Simulation summary

SevenNet-0+D3(BJ) (machine-learned potential) run on CuAsF5 [C2/c] (remark: not the ground state) finished: V/N = 13.6 Å³/atom